Computed values

## ordered Ge$_{0.5}$Sn$_{0.25}$Si$_{0.25}$O$_2$ (Pm), +1% biaxial strain in the (001) plane, other dimensions held
DFT-PBE results
calculated band gap: 1.51 eV

## WMoSTe3 (P3m1), +1% uniaxial strain along [1-100]
HSE06@PBE results
calculated band gap: 0.79 eV

## Ag2Se (Fm-3m), -1.2% biaxial strain in the (001) plane
DFT-PBE results
calculated band gap: 0.00 eV
lab value: unstrained Ag2Se (orthorhombic, P212121): band gap = 0.15 eV

## RbO4I (F-43m)
PBE0 results
calculated band gap: 4.61 eV

## C15 ThRu$_2$, -1% biaxial strain in the (001) plane
AM05 results
calculated band gap: 0.00 eV
lab value: unstrained ThRu2 (Fd-3m): band gap = 0 eV (a metal, no gap)

## LiSb$_3$O$_8$ (P2$_1$/c), at 9 GPa
DFT-PBEsol results
calculated band gap: 1.51 eV

## ordered Ti$_{0.75}$Zr$_{0.25}$O$_2$ (P$\bar{4}$m2)
PBEsol+U results
calculated band gap: 2.76 eV

## NaLi$_2$F$_3$ (Immm), at 1.5 GPa
HSE06@PBE results
calculated band gap: 9.96 eV

## Sc2InAl2N5 (Immm)
DFT-r2SCAN results
calculated band gap: 1.82 eV

## Zr$_2$NbN$_3$ (Immm), on the lattice of Ti2NbN3
DFT-PBE results
calculated band gap: 0.00 eV

## BaPbZr$_2$O$_6$ (P4/mmm)
DFT (LDA) results
calculated band gap: 3.26 eV

## B1 hafnium carbide, +1.5% biaxial strain in the (110) plane
DFT-r2SCAN results
calculated band gap: 0.00 eV

## Ba$_2$LaTaO$_6$ (R$\bar{3}$)
DFT-r2SCAN results
calculated band gap: 4.14 eV

## Pb$_3$Sn$_2$S$_4$Se (Cm)
HSEsol results
calculated band gap: 0.39 eV

## CuBiSe$_2$ (P3m1)
DFT-r2SCAN results
calculated band gap: 0.00 eV

## LuYAl₂O₆ (P4/mmm, no. 123)
HSE06@PBE results
calculated band gap: 4.79 eV